{"compound": "nitrided Si(001)/SiO₂ stack", "system": "Si atom (bonded to 3 O at 1.61 to 1.62 Å and 1 S at 2.10 Å; bonded to the added S; 1.7 Å into the amorphous SiO2 from the interface) at an N dangling bond (backed by two Si) with S in place of the N (charge 0; 2.1 Å into the amorphous SiO2 from the interface) in a stack", "method": "PBEsol ΔSCF on HSE06 geometries", "remark": "atoms' shifts narrowly missed their lab check; one small model of the interface; the frozen core made Si's shifts 12% too large in test molecules; includes this model's interface dipole", "ΔBE(Si 2p) vs. the interior mean of defect-free Si [eV]": 3.15, "Si 2p core-level shift in the initial-state approximation, relative to the average for atoms inside the silicon in the absence of the defect [eV]": 1.57, "final-state relaxation part of the Si 2p chemical shift vs. the average line inside defect-free silicon [eV]": 1.58}